Computed values

ZrHfScBa$_{3}$O$_{8}$F (Imma)
functional: HSE06 (on a learned potential's structures, which DFT didn't relax again where its forces were small, with any size correction from that potential's own relaxations, and in HSE06's lattice)
E$_{m}$ (H_i, lowest-barrier path, HSE06): 0.46 eV

WSn$_{15}$Zr$_{7}$RhO$_{48}$ (P1)
functional: DFT (r2SCAN)
maximum magnetic moment on an individual atom: 2.09 Bohr magnetons
spontaneous magnetization: 0.04 T

SnGe$_{6}$As$_{2}$ (P$\bar{3}$m1)
functional: r2SCAN+rVV10
calculated density: 5.64 g/cm3
formation energy with respect to competing phases: 146 meV atom⁻¹
cohesive energy (E$_{coh}$): 3.66 eV per atom
N(E$_{F}$): 0.38 per eV per atom

Ru$_{6}$Nb$_{7}$B$_{8}$ (P6/m)
functional: DFT (r2SCAN)
K$_{0}$: 291 GPa

ordered Cd$_{0.8}$Zn$_{0.2}$O (Cmc2$_{1}$)
functional: r2SCAN+rVV10
V/N: 12.7 Å3/atom

Ag2SiSe3 (Cmc21), interstitial H
functional: r2SCAN+rVV10, against HSE06's band edges
donor level below the CBM: 0.76 eV
acceptor level position above E$_{v}$: 0.72 eV
deepest defect transition level, from the nearer of the VBM and CBM: 0.72 eV

SnSrBa (Pnma)
functional: r2SCAN+rVV10
K$_{0}$: 27 GPa

Ba$_{3}$Ge$_{4}$S (I4/mcm)
functional: DFT (r2SCAN)
K$_{0}$: 38 GPa

V$_{2}$RhScO$_{8}$(121) surface (Pnnm), on: cation
functional: r2SCAN+U
adsorption energy E$_{ads}$ of H$_{2}$O on a surface metal or metalloid cation: -1.83 eV
adsorption energy E$_{ads}$ of NH$_{3}$ on a surface metal or metalloid cation: -2.53 eV
ΔΔE_ads(H$_{2}$O − NH$_{3}$) at a metal/metalloid ion site: 0.70 eV

Y3Mn2Co4 (I41/amd)
functional: DFT (r2SCAN)
shear modulus of elasticity: 28 GPa
Young's modulus of elasticity: 78 GPa

Pd$_{4}$CaBaSi$_{4}$ (Pmma)
functional: DFT (r2SCAN)
calculated density: 6.21 g/cm3
formation energy with respect to competing phases: 53 meV atom⁻¹
cohesive energy (E$_{coh}$): 4.66 eV per atom
N(E$_{F}$): 0.45 per eV per atom

MgK$_{2}$Cl$_{4}$(100) surface (Fd$\bar{3}$m)
functional: r2SCAN+rVV10
surface energy σ: 0.30 J m-2

Rh$_{3}$La$_{2}$Si(10$\bar{1}$1) surface (R$\bar{3}$m)
functional: RPBE
remark: on (10−11), next to La and Rh
DFT-RPBE N$_{2}$ dissociation barrier starting from the gas-phase molecule: 0.84 eV
ΔE‡(N$_{2}$* dissociation, RPBE): 1.65 eV
RPBE transition-state energy for N$_{2}$ dissociation: 0.84 eV
RPBE dissociative adsorption energy of N$_{2}$ (adjacent fragments): -0.32 eV

CsSc16Hf12B6S24 (P-6m2)
functional: r2SCAN+rVV10
enthalpy of formation: -1.80 eV per atom

Sr7V4O17 (R-3m), (02-21) surface
functional: r2SCAN+rVV10
remark: may be polar
surface energy σ: 0.86 J m-2

Ag$_{2}$Pt$_{3}$B (Cmcm)
functional: r2SCAN+D4
net magnetization: 0.00 Bohr magnetons per atom

Ag$_{24}$PoS$_{7}$Br$_{8}$ (P$\bar{1}$)
functional: r2SCANh
calculated minimum direct band gap: 1.05 eV
calculated density: 6.53 g/cm3
formation energy with respect to competing phases: 40 meV atom⁻¹

Al$_{2}$Ag$_{2}$TeS$_{3}$ (C2)
functional: DFT (r2SCAN)
calculated minimum direct band gap: 2.10 eV

Be$_{2}$Ir$_{3}$Si (P$\bar{3}$m1)
functional: DFT (r2SCAN)
enthalpy of formation: -0.76 eV per atom

Zr$_{2}$PbO$_{6}$(010) surface (Pc)
functional: DFT (r2SCAN)
adsorption energy of atomic hydrogen on a surface anion: -1.74 eV

ternary skutterudite Rh2Ge3Se3 (R-3)
functional: DFT (r2SCAN)
enthalpy of formation: -0.55 eV per atom

Sr$_{4}$Ba$_{3}$Ge$_{13}$ (P2$_{1}$/m)
functional: DFT (r2SCAN)
enthalpy of formation: -0.56 eV per atom

Zn$_{6}$HgO$_{7}$ (P6$_{3}$)
functional: hybrid DFT (HSE06)
calculated minimum direct band gap: 1.71 eV
calculated density: 6.64 g/cm3
formation energy with respect to competing phases: 35 meV atom⁻¹

K$_{3}$SbO(010) surface (Cm)
functional: r2SCAN+rVV10
surface energy σ: 0.41 J m-2

CdMg$_{2}$S$_{3}$ (P$\bar{3}$m1)
functional: hybrid DFT (HSE06)
calculated minimum direct band gap: 3.43 eV

Ta$_{2}$HfC$_{3}$(10$\bar{1}$) surface (C2/m)
functional: DFT (r2SCAN)
surface energy σ: 1.80 J m-2

FeK$_{6}$Sb$_{5}$S$_{12}$ (C2)
functional: r2SCAN+rVV10
net magnetization: 0.00 Bohr magnetons per atom

W$_{8}$PtO$_{23}$ (P1)
functional: hybrid DFT (HSE06)
V/N: 14.2 Å3/atom

CdPtSc$_{6}$ (F4$_{1}$32)
functional: DFT (r2SCAN)
calculated density: 5.63 g/cm3
formation energy with respect to competing phases: 163 meV atom⁻¹
cohesive energy (E$_{coh}$): 4.19 eV per atom
N(E$_{F}$): 0.94 per eV per atom

Sc$_{14}$Se$_{6}$S$_{15}$ (P2$_{1}$/m)
functional: r2SCAN+rVV10
enthalpy of formation: -2.10 eV per atom

Ga$_{4}$Co$_{5}$As$_{2}$(0001) surface (R$\bar{3}$m), slab: large
functional: RPBE
ΔE_Cl (RPBE): 0.04 eV

As$_{2}$Se$_{3}$ (P2$_{1}$2$_{1}$2)
functional: r2SCAN+D4
net magnetization: 0.00 Bohr magnetons per atom